Calculated properties

- SOBr2 in Pca2_1: r2SCAN+D4 density 3.16 g/cm³, energy above competing phases 13 meV/atom